First-principles data

γ'-molybdenum monocarbide [P63/mmc]; r2SCAN+rVV10; volume 10 Å3/atom
Ti2ReB2 [P4/mbm]; r²SCAN; ΔEf -0.9 eV per atom